Simulation summary

Q: What does rev-vdW-DF2 give for C$_{2}$H$_{5}$ adsorbed on the Ru(0001) surface precovered with 9.8 × 10^14 CO/cm² (1.02 nm² of surface per periodic cell)?
A: The net charge of the adsorbed species by Bader analysis is -0.05 e, the change in surface work function after adsorption is -0.38 eV and the highest harmonic wavenumber of the adsorbate is 3070 cm-1.

Q: What does rev-vdW-DF2 give for cyclo[C(CH2CH3)CH2CH2CH2CH2] adsorbed on Rh(100)?
A: The net charge of the adsorbed species by Bader analysis is 0.00 e, the work function change upon adsorption at one adsorbate per 1.16 nm² is -0.98 eV and the highest harmonic wavenumber of the adsorbate is 3020 cm-1.